Calculated properties

Compound	Symmetry	Case	Functional	net spin moment [μB/atom]
Co$_{8}$Si(110)	I4/mmm	d$_{slab}$ = 10.4 Å	PBEsol	1.29
ZrNbMn$_{2}$(110)	Fm-3m	d$_{slab}$ = 6.5 Å	r²SCAN	0.91
Mg$_{2}$CuF$_{8}$	C2/m	-	LDA+U	0.09
XA-type Mn$_{2}$CoGa(110)	-	d$_{slab}$ = 4.0 Å	PBEsol+SOC	2.09